formula	space group	method	remark	formation energy [eV/atom]
ordered SnS₀.₂₅Se₁.₇₅	P3m1	HSE06+D3(BJ)	doubtful: it includes the strain energy of another functional's geometry	-0.5
Cd4In6O12Te	I-43m	SevenNet-0 (machine-learned potential)	-	-1.2
Mg1 Sb2	Pna2₁	DFT (LDA)	doubtful: it includes the strain energy of another functional's geometry	-0.1
SbNTe	P21/c	rVV10	-	0.0
HfSiC2	P63mc	PET-OMAD-S+D3(BJ) (machine-learned potential)	-	0.0
C₃H₁₂GaN	R3m	r²SCAN+D3(BJ)	-	-0.1
Br1 Cs2 Hf1 I5	I4mm	rev-vdW-DF2	doubtful: it includes the strain energy of another functional's geometry	-1.7
As2 Ga4 N1 P1	P4̄2m	DFT (LDA)	-	-0.3
Y3Sc3CuSi2	P-62m	DFT-r2SCAN	-	-0.5
Au1 Cu1 Rb2 Te2	C2/m	PBEsol+D3(BJ)	-	-0.5
Mg1 O6 Zn5	C222	DFT-PBEsol	-	-1.7
S6 Sn1 Ti1 Zr1	Cm	SevenNet-l3i5 (machine-learned potential)	doubtful: it includes the strain energy of another functional's geometry	-1.0
La1 Sb1 Se6 Sn1	P312	BLYP	doubtful: it includes the strain energy of another functional's geometry	-0.5
Au1 Mg1 Sb1	F4̄3m	WC	doubtful: it includes the strain energy of another functional's geometry	-0.4
ordered Ba₀.₂₅Sr₀.₇₅CaSb	Amm2	DFT-HSE06	-	-1.1
Ag1 Be1 Cu1 Ge1 S4	I4̄	PET-MAD-S 1.6 (machine-learned potential)	-	-0.6
S4 Se2 Zr3	Cm	vdW-DF-cx	doubtful: it includes the strain energy of another functional's geometry	-1.6
Ir3 Te8	R3̄	r²SCAN+rVV10	doubtful: it includes the strain energy of another functional's geometry	-0.3
Br2 Cl4 Hf1 Rb2	I4/m	PET-OMat-S+D3(BJ) (machine-learned potential)	-	-2.2
Bi1 Br6 Fr1	R3̄	PET-MAD-S 1.6 (machine-learned potential)	-	-1.0
As1 P1 Sc2 Se8	C2	vdW-DF3-opt2	-	-0.6
Cu1 S3 Sn1 Y1	Ama2	SevenNet-l3i5 (machine-learned potential)	-	-1.1
MgTaIr2	P4/mmm	SevenNet-l3i5 (machine-learned potential)	-	-0.7
Ag1 O6 Sb3	P2/m	DFT-HSE06	-	-0.9
NbWSi2C4	P3m1	DFT-PBEsol	-	0.1
Ag5 Zn1	P4/mmm	DFT-HSE06	doubtful: it includes the strain energy of another functional's geometry	0.0
As1 Ga6 P5	Pmm2	DFT-PBEsol	-	-0.4
MgTiF6	R-3	DFT-r2SCAN	-	-3.8
As1 Se2 Tl1	R3m	RPA@r²SCAN	-	-0.2
Al1 Mo4 Ti5	P4/mmm	SCAN+rVV10	doubtful: it includes the strain energy of another functional's geometry	-0.2
F1 O2 Pd1	C222₁	DFT-HSE06	-	-0.3
ordered MgS₀.₇₅Te₀.₂₅	Cm	rVV10	doubtful: it includes the strain energy of another functional's geometry	-1.4